DFT results

Formula	Symmetry	System	Theory	Result
CrVS4	P-6m2, no. 187	-0.75% biaxial strain in the (0001) plane	LDA (VWN)	density of states within about 0.2 eV of the Fermi level 0.492 states/eV per atom; largest spin moment on one atom 0.000 μB
Bi2RuFeO6	R3, no. 146	-3% biaxial strain in the (11-20) plane, other dimensions held	DFT (PBEsol)	density of states within about 0.2 eV of the Fermi level 0.622 states/eV per atom; mean in-plane stress, positive in tension -2.185 GPa
TiPt2PdSi4	Pm	-4.5% biaxial strain in the (001) plane, other dimensions held	DFT (r2SCAN)	density of states within about 0.2 eV of the Fermi level 0.488 states/eV per atom; energy relative to the unstrained cell 81.49 meV/atom; mean in-plane stress, positive in tension -21.21 GPa
Al2GaNAs2	Immm	at 2 GPa	DFT (r2SCAN)	density of states within about 0.2 eV of the Fermi level 0.199 states/eV per atom
SnSi2CGe2	Cm, no. 8	-	DFT (PBE)	density of states within about 0.2 eV of the Fermi level 0.171 states/eV per atom
V2S2SeTe	P3m1	-	PBE+D3(BJ)	density of states within about 0.2 eV of the Fermi level 0.627 states/eV per atom; spin polarisation near the Fermi level -48.20 %; largest spin moment on one atom 0.853 μB
ZrTi3N4	Pm-3m	-1% uniaxial strain along [001]	RPBE	density of states within about 0.2 eV of the Fermi level 0.444 states/eV per atom; energy relative to the unstrained cell 1.363 meV/atom; uniaxial stress, positive in tension -4.314 GPa
Fe6PtAu	P4/mmm, no. 123	-	DFT (r2SCAN)	density of states within about 0.2 eV of the Fermi level 0.954 states/eV per atom; spin polarisation near the Fermi level -72.75 %; largest spin moment on one atom 2.978 μB
distrontium iridium tetroxide	I4/mmm, no. 139	-	DFT (r2SCAN)	density of states within about 0.2 eV of the Fermi level 0.509 states/eV per atom
NaLi6Sc	R-3m	-	DFT (PBE)	density of states within about 0.2 eV of the Fermi level 0.818 states/eV per atom
FeCoNi2	Pmm2, no. 25	-3% biaxial strain in the (001) plane	DFT (r2SCAN)	density of states within about 0.2 eV of the Fermi level 0.579 states/eV per atom; spin polarisation near the Fermi level -51.03 %; largest spin moment on one atom 2.980 μB
PtGeSb2Te5	P3m1	+0.75% biaxial strain in the (0001) plane	DFT-LDA	density of states within about 0.2 eV of the Fermi level 0.677 states/eV per atom